According to HSE06 at r2SCAN's lattice, V(Sb)-Si(Sb) in zinc blende gallium antimonide (q = +2, point group Cs) has an average Si–Ga bond length (4 bonds of the defect Si, 64-site supercell, single k-point) of 2.423 Å.